{"compound": "Cu2O(100) with bridging OH at an areal density of 5.6/nm², standing in for copper's native oxide", "system": "reaction Hf(OiPr)4 → Hf(OiPr)3* + OiPr* (with further changes of bonds; Hf(OiPr)4 = tetraisopropoxohafnium), 1.43 nm² surface unit cell", "method": "r²SCAN+rVV10", "remark": "crowded by its periodic images", "Bader net atomic charge of the reacting Cu at the saddle point [e]": 0.60, "Bader net atomic charge of the reacting Hf at the saddle point [e]": 2.62}
{"compound": "bare Cu(111) surface", "system": "reaction benzotriazole → C6H4N3* + H* (by N-H scission), 0.88 nm² surface unit cell", "method": "r²SCAN+rVV10", "Bader net atomic charge of the reacting Cu at the saddle point [e]": 0.05, "Bader net atomic charge of the reacting N at the saddle point [e]": -0.68, "Bader net atomic charge of the reacting H at the saddle point [e]": 0.10}